BaZnIn6 (space group P4/mmm), neutral Ba interstitial, 32-atom cell by r2SCAN+rVV10 → density of states N(E) averaged over approximately E_F ± 0.4 eV 0.304 states/eV per atom
auricupride (Cu3Au), Zr replacing Au, 1 in 8 by r²SCAN → density of states N(E) averaged over approximately E_F ± 0.4 eV 0.335 states/eV per atom
Nb14VSn (space group P4/mmm), Zr substituting for Nb (site 3 of 5), 1 in 28 by HSE → density of states N(E) averaged over approximately E_F ± 0.4 eV 0.917 states/eV per atom
barium aluminum telluride (Ba2AlTe4) (space group P2_1/m), As replacing Te (site 1 of 3), 1 in 16 by r2SCAN+SOC (remark: doubtful) → density of states N(E) averaged over approximately E_F ± 0.4 eV 0.193 states/eV per atom
intermetallic Mg14InGa (space group P4/mmm), neutral Mg vacancy (site 3 of 5), 64-atom cell by r2SCAN+SOC (remark: doubtful) → density of states N(E) averaged over approximately E_F ± 0.4 eV 0.350 states/eV per atom
yttrium platinum nitride (Y2PtN2) (space group I4/mmm), C replacing N, 1 in 10 by GGA-PBEsol → density of states N(E) averaged over approximately E_F ± 0.4 eV 0.267 states/eV per atom
intermetallic Sc4Hf3Zr3Co4 (space group P-1) by HSE12 → density of states N(E) averaged over approximately E_F ± 0.4 eV 0.716 states/eV per atom
intermetallic Ag6Al (space group C2/m) by HSE → density of states N(E) averaged over approximately E_F ± 0.4 eV 0.234 states/eV per atom